HSE06 gives monoclinic BaMgSn2Te4 in P2/m, #10 an electron band mass of 0.21 mₑ.
r2SCAN gives monoclinic Fr2Tl2IBr3 in Pm, #6 a cell volume per atom of 46.1 A^3/atom.
LDA gives Mo3Ag in Immm a cell volume per atom of 15.4 A^3/atom.
MACE-MPA-0 (machine-learned potential) gives TaMoInC in P-3m1 a cell volume per atom of 15.3 A^3/atom.
PET-OMAD-S (machine-learned potential) gives orthorhombic Mg6HgO7 in Immm, #71 a cell volume per atom of 10.2 A^3/atom.
r2SCAN+D3(BJ) predicts that trigonal ZrVI6 in P-31m, #162 (under an applied pressure of 2 GPa) (remark: not the ground state; without LO-TO splitting) has a highest-frequency Γ mode without LO–TO splitting of 224 cm^-1.
HSE06 predicts that orthorhombic MgGe2S2Se in Immm, #71 has a cell volume per atom of 20.0 A^3/atom.
HSE06+D3(BJ) predicts that rhombohedral Sc2SnS4 in R-3m, #166 (keeping the Sc2GeS4 lattice) has a calculated band gap Eg of 0.00 eV.
vdW-DF3-opt1 gives Pb4MgS3Se2 in I4mm a calculated band gap Eg of 0.61 eV.
r2SCAN gives t-hafnium(IV) oxide (under an applied pressure of 7.5 GPa) a volumetric strain of -3.377 %.
PET-OMAD-S (machine-learned potential) gives Mg3HgS2Se2 in Pmm2 an incompressibility of 51 GPa.
PBEsol gives Fe3CoPt2 in P4/mmm a magnetization M of 1.81 μ_B/atom.
PBE0 predicts that triclinic Ru3As7P5 in P1, #1 (uniaxial strain ε = +1% along [010]) has a calculated band gap Eg of 2.02 eV.
r2SCAN predicts that hcp copper in P63/mmc, #194 (remark: without LO-TO splitting) has a highest-frequency Γ mode without LO–TO splitting of 255 cm^-1.
LDA predicts that tetragonal InAlZn2 in P4/mmm, #123 (remark: doubtful) has an average band velocity magnitude at EF of 10.69 10⁵ m/s.
HSE06 gives rhombohedral Nb4Pt in R-3m, #166 an enthalpy of formation of -0.25 eV per atom.
PBEsol+DMFT predicts that tetragonal LiNi2P2 in I4/mmm, #139 (biaxially strained by +1.5% in the (001) plane) has a largest long-lived d-shell local moment in the paramagnetic state of 0.057 μB, a largest instantaneous d-shell magnetic moment of 0.993 μB and a quasiparticle mass renormalization of 1.221.
PBEsol predicts that hexagonal LaTlSe2 in P63/mmc, #194 (remark: without LO-TO splitting) has a highest-frequency Γ mode without LO–TO splitting of 185 cm^-1.
r2SCAN predicts that tetragonal Ba2IrO4 in I4/mmm, #139 (sheared by +2.4% between the [100] and [001] axes) (remark: without LO-TO splitting) has a highest-frequency Γ mode without LO–TO splitting of 551 cm^-1.
HSE06 predicts that zinc-blende beryllium monosulfide in F-43m, #216 (biaxially strained by -1% in the (110) plane) has a calculated minimum direct band gap of 6.719 eV, an energy difference ΔE with respect to the unstrained lattice of 2.071 meV atom⁻¹ and an average in-plane stress (tensile positive) of -2.351 GPa.
evGW@r2SCAN gives cubic barium difluoride in Fm-3m, #225 (biaxially strained by +1.6% in the (110) plane) a calculated band gap Eg of 10.90 eV. Experiment gives unstrained BaF2 (cubic fluorite, Fm-3m) a band gap of 11.0 eV.
SevenNet-l3i5 (machine-learned potential) predicts that tetragonal MgNi2Ga in P4/mmm, #123 has an elastic tensor component C44 of 64.18 GPa and an isotropic Poisson ratio (VRH) of 0.343.
HSE06 gives tetragonal Ta3WMo2 in P4/mmm, #123 an enthalpy of formation of -0.17 eV per atom.
HSE06 predicts that Fe3Ge in Pm-3m (+0.8% biaxial strain in the (001) plane) has a calculated band gap Eg of 0.00 eV.